Calculated properties

* BaRh2Bi2 (P2_1/m, no. 11): r2SCAN+rVV10 shear modulus 25 GPa, Young's modulus 67 GPa
* Ni7PdS16 (R-3, no. 148): r2SCAN bulk modulus 93 GPa
* In2SeS2 (I4_1md, no. 109): r2SCAN energy of formation -0.70 eV/atom
* La3Si2O (C2/c, no. 15): r2SCAN volume 25.3 Å³/atom